Calculated properties

- GaN in P63mc, ordered alloy with Fe on 1 of 8 Ga sites, wurtzite structure, neutral Ga7FeN8 cell of symmetry P3m1, in tension along [0001], other stresses relaxed: r²SCAN d(Ga–N) of the most stretched bond at tensile strain ε = 12.5% 2.190 Å, d(Ga–N) of the most stretched bond at tensile strain ε = 13.9% 2.258 Å, d(Ga–N) of the most stretched bond at tensile strain ε = 15% 2.304 Å, d(Ga–N) of the most stretched bond at tensile strain ε = 15.6% 2.336 Å, d(Ga–N) of the most stretched bond at tensile strain ε = 16.2% 2.382 Å, d(Ga–N) of the most stretched bond at tensile strain ε = 17.5% 2.489 Å